Calculated properties

compound  symmetry  method  remark  Bethe–Salpeter N 1s photoabsorption cross section at the lowest-energy peak [Mb]
MgHfN₂  I4₁/amd  the Bethe-Salpeter equation for an X-ray absorption spectrum (on r2SCAN's bands)  -  1.22
strontium nitride chloride  R3̄m  the Bethe-Salpeter equation for an X-ray absorption spectrum (on r2SCAN's bands)  -  2.90
CuC₂NH₅I  P1̄  the Bethe-Salpeter equation for an X-ray absorption spectrum (on r2SCAN's bands)  -  1.63
Zn₂TaN₃  Cmc2₁  the Bethe-Salpeter equation for an X-ray absorption spectrum (on r2SCAN's bands)  at one of N's 2 sites  1.99
zinc cyanamide  I4̄2d  the Bethe-Salpeter equation for an X-ray absorption spectrum (on r2SCAN's bands)  -  3.71
cesium nitrate  Pmmn  the Bethe-Salpeter equation for an X-ray absorption spectrum (on r2SCAN's bands)  -  7.09
AgNO3  R3c  the Bethe-Salpeter equation for an X-ray absorption spectrum (on r2SCAN's bands)  -  6.91
SrMg₂N₂  P3̄m1  the Bethe-Salpeter equation for an X-ray absorption spectrum (on r2SCAN's bands)  -  2.21
nitrosyl fluoride  P2₁2₁2₁  the Bethe-Salpeter equation for an X-ray absorption spectrum (on r2SCAN's bands)  -  8.38
InAlN2  Pna21  the Bethe-Salpeter equation for an X-ray absorption spectrum (on r2SCAN's bands)  at one of N's 2 sites  1.85
CaSi₇N₁₀  Pc  the Bethe-Salpeter equation for an X-ray absorption spectrum (on r2SCAN's bands)  at one of N's 10 sites  1.51
ZnTiN2  Pna21  the Bethe-Salpeter equation for an X-ray absorption spectrum (on r2SCAN's bands)  at one of N's 2 sites  2.29
zirconium nitride fluoride  P2₁/c  the Bethe-Salpeter equation for an X-ray absorption spectrum (on r2SCAN's bands)  -  1.70
Ga(NH₃)₂F₃  C2/m  the Bethe-Salpeter equation for an X-ray absorption spectrum (on r2SCAN's bands)  -  4.43
HgNO3  P21  the Bethe-Salpeter equation for an X-ray absorption spectrum (on r2SCAN's bands)  at one of N's 4 sites  7.26
CsPN₂  Cmce  the Bethe-Salpeter equation for an X-ray absorption spectrum (on r2SCAN's bands)  at one of N's 2 sites  2.51